clean (100)-oriented TiN surface, N atom (in NH2; bonded to 2 H, and to Ti of the surface) of the adsorbed product of the step NH3 → NH2* + H* (NH3 dissociates at a bond to H), adsorption density 0.86 nm⁻²; r²SCAN+rVV10 (remark: the program warned about the relaxation's electronic state; the product may have lower forms); shortest N–H bond 1.01 Å; distance from N to its farthest bonded H neighbor 1.02 Å; adsorbate–substrate bond distance d(N–Ti) 1.91 Å; height h above the top non-H atom of the adsorbate-free slab 2.1 Å
(101)-oriented α-cristobalite SiO₂ with 4.9 × 10¹⁴ surface NH₂ groups/cm², surface N atom (bonded to 2 H and Si, and to Al of the adsorbate; donating an H bond to N; 0.3 Å below the adsorbate-free surface's top heavy atom) beside the adsorbed product of the step N-H* + AlMe2(OiPr) → N-AlMe(OiPr)* + CH4, adsorption density 0.61 nm⁻²; r²SCAN+rVV10 (remark: one of several forms of this termination; the surface is metastable, as it has a lower form; the product may have lower forms); shortest N–H bond 1.02 Å; distance from N to its farthest bonded H neighbor 1.03 Å; length of the N–Si bond 1.79 Å; nitrogen–aluminum bond distance to the adsorbate 2.05 Å; H···acceptor distance of the hydrogen bond donated to N 2.37 Å
(0001) face of GaN with three quarters of its outermost gallium atoms bound to OH and the remainder to H₂O, N atom (in C6H8N, which has no bond to the surface; bonded to 3 H and C; donating 3 H bonds to O) of reacted aniline (turned into C6H8N (with H from the slab, with no bond to the surface)), adsorption density 0.95 nm⁻²; r²SCAN+rVV10 (remark: the slab has an unscreened polarization field; the surface is metastable, as it has a lower form; other products may be lower); shortest N–H bond 1.02 Å; distance from N to its farthest bonded H neighbor 1.10 Å; length of the N–C bond 1.44 Å; shortest donated H···O hydrogen-bond length 1.44 Å; height h above the top non-H atom of the adsorbate-free slab 1.6 Å